| Crystal | Space group | Case | Theory | Remark | Result |
|---|---|---|---|---|---|
| tungsten mononitride | No. 221 | interstitial gold (Au$_\text{i}$) | r²SCAN | - | Au Bader charge -0.29 e; local magnetic moment on Au 0.0 μB; trace of the relaxation volume tensor 15.1 Å³; closest Au-N contact 2.05 Å; closest Au-W contact 2.53 Å |
| reaction of SiF$_{3}$(NHSiH$_{3}$) with H$_{2}$O in water to give SiH$_{3}$(NH$_{2}$) and SiF$_{3}$(OH) | - | 1 mol dm⁻³ in pure water, undissociated forms, no explicit solvent | r2SCAN-D4/SMD//B3LYP-D4 | checked against only a few measurements | reaction free energy at 25 °C -34.3 kJ mol⁻¹ |
| (101)-oriented α-cristobalite SiO$_{2}$ with a single-silanol surface concentration of 4.9 × 10¹⁴ cm⁻² | - | C atom (in C10H31N5Ta; bonded to 3 H and N; one of 10 alike) of reacted Ta(NMe2)5 (turned into C10H31N5Ta (with H from the slab, on O)), areal coverage of 0.61 per square nanometer | PBEsol ΔSCF on r2SCAN+rVV10 geometries | its lab check passed, but had no case like this; other products may be lower | C 1s binding energy (referenced to the vacuum level of the adsorbate-free surface, calibrated to one measured line) 290.83 eV |
| the gas-phase dissociation Cr(acac)⁺ → Cr + acac⁺ (rearranged) | - | acac: acetylacetonato | ωB97M-V//ωB97X-D3(BJ) | not checked against measurements | D(0 K) 6.21 eV |